Computed values

Compound	Case	Theory	Remark	Core-level N 1s binding-energy shift (relative to N bonded to 2 C and Hf in gaseous Hf(NEt2)4) [eV]	Initial-state part of the N 1s shift (relative to N bonded to 2 C and Hf in gaseous Hf(NEt2)4) [eV]	Final-state (screening) part of the N 1s shift (relative to N bonded to 2 C and Hf in gaseous Hf(NEt2)4) [eV]
a-SiO2 (4.1 OH/nm²)	N atom (in C16H41HfN4; bonded to 2 C and Hf; N-C 1.46 Å, N-Hf 2.01 Å) of reacted Hf(NEt2)4 (turned into C16H41HfN4 (with H from the slab, on O)), adsorbed at a surface density of 0.34 × 10¹⁴ per cm²	r2SCAN ΔSCF on r2SCAN+rVV10 geometries	not checked against measurements; one small patch, and a learned potential made the glass; the surface is metastable, as it has a lower form; other products may be lower	0.30	0.76	-0.46